DFT results

LaPt₂Al₂ (I4/mmm), (001) facet; DFT-r2SCAN; WF: 2.2 eV
Ba₂LaNbO₆ (C2/m); r2SCAN+rVV10; net magnetic moment μ: 0.0 μ_B/atom
Tb₄Bi₃Te (I4/mmm); r2SCAN+rVV10 (remark: 4f moments left out); net magnetic moment μ: 0.0 μ_B/atom
MoZn₇ (Fm3̄m); DFT-PBEsol; volume per atom: 14 Å^3/atom
LiAl₅O₈ (P4₃32); DFT-r2SCAN; formation energy per atom: -3.2 eV/atom
Ge₂VO₆ (P4₂/mnm); r2SCAN+U; net magnetic moment μ: 0.0 μ_B/atom
Zr₅NiSb₃ (P6₃/mcm), (213̄0) facet, without spin polarization; DFT-PBEsol; surface formation energy: 1.5 J/m^2
chalcopyrite CdSnP2 (I-42d), Na on Cd's site; a hydrogen-like model (on r2SCAN's band mass) (remark: a hydrogen-like estimate); trap depth of the deepest defect level, relative to the nearest band edge: 0.03 eV; dopant acceptor ionization energy EA − EV: 0.03 eV
SrYCuS₃ (Pnma), elements: metals; DFT-HSE06; energy cost of the most favourable interchange of two atoms of different species: 1.48 eV
Hf₃Ge₂ (P4/mbm), Sᵢ; DFT-r2SCAN; binding energy for single-S insertion: 2.17 eV; ΔV on adding one S atom: 12.5 Å^3; change in total magnetic moment of the cell on adding one S atom: 0.00 μ_B
Ag₁₆Mg₈Ga₇AlF₅₆ (C2/m); DFT-r2SCAN; density: 5.15 g/cm3; energy above the convex hull of competing phases: 0 meV atom⁻¹; E_coh: 4.10 eV/atom
Nd₃GeTe₂ (Fddd); r2SCAN+rVV10; shear modulus μ: 38 GPa; elastic modulus: 96 GPa